compound; theory; result
AuAl2 (C1) at Al richness 0; VASP (PBEsol); "area fraction of the dominant facets 45.4 %; average work function 4.38 eV; surface stress (mean) -0.119 N/m"
AuMg (B2) under conditions of magnesium richness 0.3; PBE surface energies in the Wulff construction; area fraction of the dominant facets 89.6 %
RhAl (B2) under conditions of aluminum richness 0.8; PBE surface energies in the Wulff construction; area fraction of the dominant facets 57.2 %
L1_2 phase of Hf3In with In richness equal to 1; our DFT code (PBE, five facets); "area fraction of the dominant facets 53.7 %; average work function 4.17 eV; surface stress (mean) 0.460 N/m"
TiRe (B2) under conditions of rhenium richness 0.2; PBE surface energies in the Wulff construction; area fraction of the dominant facets 91.8 %
ZrC (B1) at C richness 0; PBE surface energies in the Wulff construction; area fraction of the dominant facets 51.9 %
CoGa (B2) under conditions of gallium richness 1; our DFT code (PBE, five facets); "area fraction of the dominant facets 45.6 %; average work function 4.30 eV; surface stress (mean) 2.31 N/m"